DFT results

* Pb3S [#143]: r2SCAN+rVV10 density 9.43 g/cm³, energy above competing phases 40 meV/atom, cohesive energy 3.39 eV/atom, states at Fermi level 0.28 per eV per atom
* TiSi2N4 [I-42d]: r²SCAN density 3.63 g/cm³, energy above competing phases 194 meV/atom, cohesive energy 5.97 eV/atom
* LuScCl4 [#164]: r2SCAN+rVV10 density 4.33 g/cm³, energy above competing phases 51 meV/atom, cohesive energy 4.59 eV/atom
* Li3NbO3 [C2/m]: r²SCAN density 3.99 g/cm³, cohesive energy 4.99 eV/atom